Simulation summary

According to rev-vdW-DF2, an adlayer of atomic Ru on Ru/Si-terminated CsCl-type RuSi(110) (0.97 nm² cell) (remark: lies above a mixture of thinner and denser layers in rev-vdW-DF2) has a work function of the adsorbate-covered surface at 4.1 per nm² of 4.61 eV, an average Bader charge per adsorbate at a coverage of 4.1 nm⁻² of -0.36 e, a work function of the adsorbate-covered surface at 6.2 per nm² of 4.67 eV and an average Bader charge per adsorbate at a coverage of 6.2 nm⁻² of -0.33 e.
At the RPBE at r²SCAN's lattice level, a Sn_Si-N_i pair in diamond cubic silicon (Fd-3m) (charge +1, Cs symmetry, local vibrational mode: the highest of 3) (remark: the structure may be metastable in r2SCAN) shows a harmonic frequency calculated in the 64-atom host supercell with one k-point of 925 cm^-1.
According to one-shot HSE06 on r²SCAN+rVV10 orbitals and geometries, a freestanding (-111)-oriented monoclinic HfO2 (P21/c) thin film with a thickness of 5 cation layers (after adsorption of 1 NH3 per 44 Å² on each of the two surfaces) (remark: not checked against measurements; sensitive to the arrangement of H) has an ionization potential change ΔI compared with the bare slab (bulk valence band top to vacuum level, both faces averaged) of -1.60 eV.
At the PBEsol ΔSCF on r²SCAN geometries level, F on O's site next to F on O's site in alpha-quartz SiO2 (P3221) (charge 0, atom: Si with 1 F at 1.60 Å, 2 O at 1.62 to 1.63 Å and 1 Si at 2.33 Å, 1.1 Å from the defect) (remark: such values missed their lab check; the frozen core may make Si's shifts 10 to 20% too large) shows a ΔEB(Si 2p) relative to the perfect crystal of -0.44 eV.